Calculated properties

| Compound | Space group | Case | Functional | Remark | Electron band mass [m_e] |
|---|---|---|---|---|---|
| GeSnO2 | P4mm | on the lattice of CdSnO2 | rev-vdW-DF2 | - | 0.50 |
| WMoS2Se2 | - | sheet | r2SCAN | - | 0.41 |
| K2BrI | P4/mmm | - | BLYP | - | 0.37 |
| KCdF3 | Pm-3m | on the lattice of KZnF3 | PBE | - | 0.44 |
| K2TeCl3Br3 | R3m | - | PBE | doubtful | 0.44 |
| TaNbO5 | Pmn21 | +3% biaxial strain in the (001) plane | LDA | - | 0.64 |
| GeSn3S5Se3 | Pm | +1.6% biaxial strain in the (001) plane | optB88-vdW | - | 0.14 |
| Ta3NbO10 | P4mm | - | PBEsol | - | 0.39 |
| Cu2GaAlO4 | Pc | - | r2SCAN | - | 0.63 |
| Sc2GaAl3N6 | Cm | +2% biaxial strain in the (100) plane, other dimensions held | PBE | - | 0.31 |
| rutile-type MgF2 | - | +1.6% uniaxial strain along [110], other dimensions held | PBE | - | 0.53 |
| La2SSe2 | P-6m2 | - | PBE | - | 0.90 |
| Pb2HfSnO6 | I4mm | at 6 GPa | mBJ | - | 0.36 |
| LaYAl2O6 | R32 | +3.6% uniaxial strain along [11-20], other dimensions held | r2SCAN+D3(BJ) | doubtful: the cells may differ in a second way, such as a distortion that only some of them made, so their differences needn't come from the stated change | 1.12 |
| Ga3Al5N8 | Cm | -1.5% biaxial strain in the (001) plane | PBEsol | - | 0.27 |
| SnSiO4 | F-43m | - | PBEsol | - | 0.48 |
| GeSi5C6 | P3m1 | - | PBE | doubtful: the differences between the cells may be largely numerical noise or rounding | 0.44 |
| InAlS3 | C2/m | - | PBE | - | 0.14 |
| PbHg2SeTe2 | Imm2 | - | r2SCAN | - | 0.22 |
| Ge3Si3N8 | C2 | -3% biaxial strain in the (100) plane, other dimensions held | PBEsol | doubtful | 0.64 |
| GeSiO4 | C222_1 | - | PBEsol | - | 0.52 |
| SbNbC2 | - | atomically thin sheet, +2.4% uniaxial strain in its plane, at right angles to a shortest lattice vector | LDA | - | 0.28 |
| BaSrTi2O6 | Pmm2 | at 3 GPa | r2SCAN | - | 0.63 |
| cubic perovskite CsCdF3 | Pm-3m | +1% biaxial strain in the (001) plane | PBEsol | - | 0.40 |